Simulation summary

MgPuO4 in P21/c
functional: HSE06
calculated band gap: 2.20 eV

Ba2LaMoO6 in C2/m
functional: r²SCAN+U shifted to the HSE06 gap
refractive index at long wavelengths: 2.20
electronic permittivity: 4.83
refractive index at 589 nm: 2.27
birefringence at long wavelengths: 0.059
birefringence at 589 nm: 0.057
onset of direct absorption at 1 per μm: 3.09 eV

La2MgZn2 in Cmmm
functional: r2SCAN
nearest neighbours (Zn–Zn): 2.70 Å
nearest neighbours (Mg–Zn): 3.13 Å
nearest neighbours (La–Zn): 3.18 Å

Ag₅Ba₄Pt₂ in P2/m, #10
functional: r2SCAN
interband ε2 (0.5 eV): 33
interband ε2 (0.75 eV): 32
interband ε2 (1 eV): 17
interband ε2 (1.25 eV): 17
interband ε2 (1.5 eV): 15
interband ε2 (2 eV): 11